First-principles data

Calculations on PtSbTe (space group P213) with r2SCAN+rVV10 yield a V/N of 23.7 Å³/atom.